Simulation summary

We ran DFT-PBEsol on the band of the O-H stretch of weakly hydrogen-bonded OH bonded to Si (the higher in wavenumber of 2 such; 2 modes per cell) at the reacting site before the step O-H* + SiMe2(NMe2)2 → O-SiMe(NMe2)2* + CH4 on (101) surface of α-cristobalite SiO2 with 4.9 Q³ silanols/nm² (A_cell = 1.6 nm²) (remark: not checked against measurements) and found that its IR intensity per cell with the field normal to the surface is 2.9 km/mol.